[r²SCAN] Rh: ρ(300 K) for 8 nm × 8 nm wire (r2SCAN, SOC-corrected where applicable) = 9.4 uOhm cm, electron momentum relaxation time at 300 K (Drude model) = 10.0 fs, phonon contribution to the resistivity at 77 K from Ziman's formula with the r2SCAN functional and any spin-orbit coupling (SOC) correction = 0.56 uOhm cm, unscreened plasma frequency ω_p from the r²SCAN functional = 10.32 eV, phonon-limited TCR at 300 K (r2SCAN, including any SOC correction) = 0.372 % per K, ρ_max/ρ_min over directions (r2SCAN, SOC-corrected where applicable) = 1.00 [measured: plasma energy = 5.19 eV (from infrared Drude fit, optical)]
[r2SCAN+rVV10] orthorhombic Zr2CuSi4(0 1 0) surface (Cmcm, #63): surface energy per unit area = 2.02 J/m2